First-principles data

tetragonal UGeO<sub>4</sub>(001) surface (I4<sub>1</sub>/a), 8.2 Å thick film | PBEsol+U | magnetic moment per atom 0.33 μ_B/atom
trigonal NbZr<sub>2</sub>Hf<sub>2</sub>S<sub>10</sub> (P3m1), neutral Hf vacancy (V<sub>Hf</sub>) (site 1 of 2), 45 atoms per supercell, pure elements as reference | PET-OMAD-S (machine-learned potential) (remark: doubtful: it includes the strain energy of another functional's geometry) | formation energy 6.97 eV
rhombohedral Ni<sub>3</sub>PdCo<sub>3</sub> (R3) | r²SCAN | electronic density of states near the Fermi level (within about 0.4 eV) 0.978 states/eV per atom | spin polarisation near the Fermi level -73.77 % | max. atomic spin moment m<sub>s</sub> 2.009 Bohr magnetons
CaPtSi (Pnma), (010) surface, 4.3 Å film | HSE | calculated band-gap energy 0.00 eV